We ran HLE17 on BeAg2SiTe3Se (P1) and found that its hole eff. mass (directional harmonic avg.) is 0.377 mₑ and its median photon energy of the optical transitions is 4.814 eV.
When a Sn(Al) center in ScW2Al4 (I4/mmm) (1-in-16 replacement) is calculated with PBEsol, the substitution energy is 0.83 eV.
When CaIr2Sn2 (Cmme) is calculated with PBEsol, the density of states N(E) averaged over approximately EF ± 0.4 eV is 0.470 states/eV per atom.
When a (110) slab of Ni2CuAl (Pmmm) (d_slab = 4.1 Å) is calculated with HSE06, the computed bandgap is 0.00 eV.
When a (010) slab of Ag2Cu2TeO6 (C2/m) (d_slab = 4.4 Å) is calculated with HSEsol (remark: not the ground state), the computed bandgap is 1.40 eV.
When ordered Cd0.5Zn0.5GeAs2 (I-4) is calculated with HSE06, the average volume per atom is 23.9 Å3/atom.
When a Co(Pd) center in a sheet of palladium tetrafluoride (1-in-4 replacement) is calculated with r²SCAN, the vacuum work function is 9.48 eV.
We ran SOGGA on a two-dimensional (2D) nanosheet of cobalt(II) selenide and found that its vacuum work function is 4.32 eV.
We ran PBEsol+SOC on Co substituting for Sn in rock-salt SnSe (Fm-3m) (1 in 16) (remark: doubtful: the moment doesn't fit the electron count, so bands are partly filled on this k-mesh) and found that its net μ_spin per cell is 2.624 μB, its largest local spin magnetic moment μ_spin is 2.003 μB and its maximum absolute local orbital moment is 0.197 μB.
We ran PET-MAD-S 1.6 (machine-learned potential) on Rb2LiRhBr6 (P-3m1) and found that its average volume per atom is 30.0 Å3/atom.
We ran PBEsol on a (110) slab of CoPt4Ni (P4/mmm) (d_slab = 7.7 Å) and found that its magnetization M is 0.61 μB per atom.
When a (11-20) slab of ThCd2 (P6/mmm) (d_slab = 7.5 Å) is calculated with r²SCAN, the surface energy γ is 1.04 J/m².
When HfPd6In (P4/mmm) is calculated with PBEsol, the computed bandgap is 0.00 eV.
We ran SevenNet-l3i5 (machine-learned potential) on Fe3Co3Ni (R3m) and found that its ΔEf is 0.04 eV atom⁻¹.
We ran r²SCAN on a neutral Vac(Ti) center in Hf2NbTi2C5 (R-3m) (40 atoms per supercell) and found that its density of states N(E) averaged over approximately EF ± 0.4 eV is 0.229 states/eV per atom.
We ran r²SCAN on Zr4NiBi2 (I4/mcm) and found that its ΔEf is -0.44 eV atom⁻¹.
When the (10-10) surface of Zr6CuTe2 (P-62m) (6.6 Å film) is calculated with r²SCAN, the mean NN distance is 2.796 angstrom, the vertical distance between the film's topmost and bottommost nuclei is 4.610 angstrom and the closest atom–atom distance is 2.608 angstrom.
When a Mn(Co) center in Sc3Co2Ga (P4/mmm) (1-in-8 replacement) is calculated with PBEsol+DMFT, the maximum dynamically screened moment of a d shell in the paramagnetic state is 0.740 μB and the maximum instantaneous local moment of a d shell is 1.942 μB.
We ran PBEsol on a Ca(Ba) center in Ba2SrMgO (P4/mmm) (1-in-12 replacement) and found that its substitution energy is -0.07 eV.
When TiAg5 (P4/mmm) is calculated with SevenNet-0 (machine-learned potential), the elastic stiffness c44 is 27.18 GPa, the ν_VRH is 0.417, the longitudinal acoustic velocity (polycrystalline average) is 3.599 km/s, the S-wave velocity of the polycrystalline material is 1.357 km/s and the θD from elastic constants is 175.5 K.
We ran PBEsol on a Sr(Cs) center (5-fold site) in Cs3MnO3 (P1) (1-in-12 replacement) (remark: doubtful: it includes the strain energy of another functional's geometry) and found that its substitution energy is -0.68 eV.
When the (0001) surface of Mg2Sc2Ag3 (R-3m) (14.2 Å film) is calculated with r²SCAN, the mean NN distance is 2.791 angstrom, the vertical distance between the film's topmost and bottommost nuclei is 12.80 angstrom and the closest atom–atom distance is 2.698 angstrom.
When a Ba(Rb) center in RbCaH2F (P4/mmm) (1-in-6 replacement) is calculated with HSE06, the computed largest energy gap near the Fermi level is 3.935 eV and the computed gap between the highest occupied and lowest unoccupied levels is 0.000 eV.
When a neutral Pt(Ir) center (next to 8 Al and 2 Cu) in Ir2PtCuAl8 (P422) (24 atoms per supercell) is calculated with LDA, the density of states N(E) averaged over approximately EF ± 0.4 eV is 0.424 states/eV per atom.
When a (110) slab of CaAg2TeSe4 (Imma) (d_slab = 11.3 Å) is calculated with r²SCAN, the E_vac − E_CBM is 4.85 eV.
We ran HSE06 on Ag2GaAl6 (C2/m) and found that its computed bandgap is 0.00 eV.
When the (010) surface of TiVO4 (P21/m) (5.5 Å film) is calculated with HISS, the computed bandgap is 3.23 eV.
We ran M06-SX on a Sb(Se) center (site 2 of 3) in Cd5Zn2Se3Te4 (R3m) (1-in-9 replacement) and found that its computed largest energy gap near the Fermi level is 1.061 eV and its computed gap between the highest occupied and lowest unoccupied levels is 0.000 eV.
We ran PET-OMat-S (machine-learned potential) on an As(S) center (site 4 of 4) in W2SnS4Se2 (P1) (1-in-16 replacement) (remark: doubtful: it includes the strain energy of another functional's geometry) and found that its substitution energy is 1.17 eV.
When a Ca(Cr) center in chromium gallium carbide MAX phase (P63/mmc) (1-in-16 replacement) is calculated with r²SCAN (remark: doubtful), the substitution energy is -0.55 eV.
When FeCoNi4 (Pm) is calculated with AM05, the magnetization M is 1.13 μB per atom.
We ran r²SCAN on the (100) surface of PbSe2 (I4/mcm) (6.4 Å film) and found that its mean NN distance is 2.601 angstrom, its vertical distance between the film's topmost and bottommost nuclei is 5.030 angstrom and its closest atom–atom distance is 2.368 angstrom.